Simulation summary

CsGaSe₃ in Cc, monoclinic, +3% shear, axes [100] and [010] by DFT (PBEsol) -> mean electron mass 0.75 electron masses
Hf₃VCo₄ in P4/mmm, tetragonal by DFT-LDA (remark: doubtful) -> shear modulus (Hill average) 38.72 GPa, Young's modulus (Hill average) 109.2 GPa, elastic constant C11 238.4 GPa, elastic constant C12 185.2 GPa, elastic constant C13 181.0 GPa, elastic constant C33 263.4 GPa
LiLuNiSi in F4̄3m, cubic by LAK -> volume 14.5 Å³ per atom
Sr₂RuPdZn in Imm2, orthorhombic by DFT (r2SCAN) -> energy of formation -0.20 eV per atom
W₃TaSe₈ in P6̄m2, hexagonal by HSE06+D3(BJ) -> calculated band gap 0.00 eV
VO₂(R) by DFT (r2SCAN) -> density of states within about 0.2 eV of the Fermi level 0.459 states/eV per atom, spin polarisation near the Fermi level 100 %, largest spin moment on one atom 1.118 μB
Mg₄PdHg₂ in R3̄m, rhombohedral by hybrid DFT (HSE06) -> lowest optical phonon at the zone centre (negative if imaginary) 44.73 cm⁻¹
MgHg₂ZnTe₄ in Pmm2, orthorhombic, uniaxially strained by -3% along [001] by DFT (PBEsol) -> hole mass (harmonic mean over directions) 0.093 m_e, energy relative to the unstrained cell 2.221 meV/atom, uniaxial stress, positive in tension -0.693 GPa